Calculated properties

Cs2ZnI4 [Pnma] was studied in r2SCAN + SOC, where its valence-band spin splitting equals 0.00 meV, its linear spin-splitting coefficient for holes equals 0.00 eV Å, its spin-splitting energy ΔE (CB) equals 0.00 meV and its linear spin-splitting coefficient of the conduction band equals 0.00 eV Å. Br$_{3}$Ca$_{2}$Cl$_{4}$Cs$_{3}$ [#71] was studied in r2SCAN + SOC, where its valence-band spin splitting equals 0.00 meV, its linear spin-splitting coefficient for holes equals 0.00 eV Å, its spin-splitting energy ΔE (CB) equals 0.00 meV and its linear spin-splitting coefficient of the conduction band equals 0.00 eV Å.